First-principles data

Compound  Space group  Case  Method  Remark  Result
monoclinic As1 F1 O1  No. 9  Si dopant on an As site, 1 out of 12  r2SCAN+rVV10  doubtful: differences from other cells or methods may come from unequal k-meshes, smearings or other settings  maximum atom-resolved spin moment 0.144 Bohr magnetons
cubic Cu5 U1  No. 216  neutral Cu-on-U antisite defect, 24-site supercell, μ_U at the U-rich limit  SOGGA  doubtful: it includes the strain energy of another functional's geometry  formation energy -0.5 eV
rhombohedral I2 La2 Pb1  No. 166  -  rVV10  -  frequency of the lowest Γ-point optical mode (negative values denote imaginary frequencies) 53.04 cm^-1
Cr  Im-3m  -  r²SCAN  -  density of states within about 0.4 eV of the Fermi energy 0.683 states/eV per atom
monoclinic La1 Pt8 Sr3  No. 8  neutral Sr vacancy (next to 3 La, 12 Pt and 1 Sr), pure-element reservoirs, 36-atom supercell  PET-MAD-S 1.6 (machine-learned potential)  -  formation energy 1.7 eV
TaW2Mo3  P4/mmm  V substituting for Ta, 1 in 4  r2SCAN-L  doubtful: it includes the strain energy of another functional's geometry  substitution energy 0.3 eV
rhombohedral cesium dibromoiodide  No. 166  (10-10)-oriented surface, d$_{slab}$ = 14.8 Å  DFT-LDA  -  EA 4.2 eV
cubic C4 Mo1 Ta3  No. 221  -  DFT-LDA  -  density of states within about 0.4 eV of the Fermi energy 0.397 states/eV per atom
tetragonal Ge2 La1 Mg1 Rh1  No. 119  (100)-oriented surface, d$_{slab}$ = 12.5 Å  HSEsol  doubtful: it includes the strain energy of another functional's geometry  surface energy 1.5 J/m^2
tetragonal Co1 Fe1 Ga1  No. 107  neutral Fe vacancy, cell size N$_{atoms}$ = 27  GGA-PBEsol  -  density of states within about 0.4 eV of the Fermi energy 0.787 states/eV per atom; spin polarisation in the vicinity of the Fermi level -36.69 %; net magnetic moment of the simulation cell (spin only) 27.31 Bohr magnetons; maximum atom-resolved spin moment 2.254 Bohr magnetons
orthorhombic ordered In$_{0.25}$Ga$_{0.75}$Se  No. 25  P dopant on a Se site (site 2 of 4), 1 out of 16  r2SCAN+D3(BJ)  doubtful: the moment doesn't fit the electron count, so bands are partly filled on this k-mesh  net magnetic moment of the simulation cell (spin only) 0.562 Bohr magnetons; maximum atom-resolved spin moment 0.176 Bohr magnetons
orthorhombic As1 Cd1 Sb1 Si1  No. 24  -  GLLB-SC  -  conduction-band effective mass 0.05 m0